tetragonal CrNi₁₂Sn₃ (space group P4/mmm, #123) by SevenNet-l3i5 (machine-learned potential) -> minimum optical phonon frequency ω_min at the Γ point (imaginary modes negative) 59.43 cm^-1